DFT results

Crystal; Space group; Functional; Result
U₂CoS₅; C2/c, monoclinic; DFT (r2SCAN); "phonon band center 185 1/cm; Θ_D from the first moment of the phonon DOS 354 K; largest phonon band gap 0 1/cm; vibrational energy at 0 K 34.4 meV atom⁻¹; constant-volume specific heat capacity at 298 K 0.265 J/g·K"
titanium(IV) carbonate; P2₁/c, monoclinic; DFT (r2SCAN); "Ti-projected mean phonon frequency 306 1/cm; C-projected mean phonon frequency 993 1/cm; O-projected mean phonon frequency 518 1/cm"